At the r2SCAN+rVV10 level, a Cl atom (bonded to Si of the surface) of reacted SiHCl3 (split into Cl2HSi (on N and Si) and Cl (on Si)) on bare (0001)-oriented β-Si3N4 surface (0.67 nm⁻² coverage) (remark: the surface is metastable, as it has a lower form; other products may be lower) shows an adsorbate–surface Cl–Si bond length of 2.02 Å and a Δz above the uppermost heavy atom of the adsorbate-free surface of 1.5 Å. According to PW6B95-D3(BJ)//ωB97X-D3(BJ), the bimolecular oxidative-addition reaction between RhCl(PF3)(g) and PH3(g) producing RhH(PH2)Cl(PF3)(g) (remark: the same calculation in ωB97M-V missed its lab check on activation energies) has an enthalpy of activation at 298 K (triplet pathway, from separated reactants) of -21.0 kJ/mol. At the PBE0-D3(BJ)/SMD//B3LYP-D4 level, the GaF2(H2O)-NHGa(OH)2(H2O) + H2O2(aq) Ga-N bond-cleavage step without O-O scission, on a cluster model of GaN (extra explicit waters: 3, etchant: 1 M, path: new group binds to the metal first) (remark: this method missed its lab check; includes the metal's uptake of water; the metal may hold too few waters; forms with a further bridge, which can be much lower, were left out) shows a ΔG of the reactant complex vs. separated reactants (25 °C) of -0.3 kJ/mol, a Gibbs energy of the first transition state relative to the separated reactants (2 Ga-O bonds form and H transfer, 25 °C) of 39.0 kJ/mol, a ΔG(INT) relative to isolated reactants (bond unbroken, new metal-bound group other than H₂O, T = 25 °C) of 2.1 kJ/mol, a ΔG_TS2 relative to the free reactants (Ga-N breaking, T = 25 °C) of 74.7 kJ/mol and a product-complex free energy at 25 °C, referenced to the free reactants of -12.2 kJ/mol. At the r2SCAN meta-GGA level, an O atom (bonded to 2 In and 1 Zn; to 2 In and 2 Zn without the defect; 3.37 Å from the defect) at an O vacancy (charge 0; the missing O was bonded to 2 In and 2 Zn; nearest metals Zn at 1.5 Å, In at 1.9 Å, In at 2.3 Å, Zn at 2.3 Å and Zn at 3.5 Å) in a-InGaZnO (In:Ga:Zn = 3:1:1) (remark: not checked against measurements; a learned potential made the glass; it may ionize in a larger cell; with the core hole its sign may differ) shows an O 1s binding energy shift without final-state effects, relative to the O average in the defect-free film of -0.26 eV and an initial-state ΔBE(O 1s) vs. the same atom without the defect of -0.16 eV.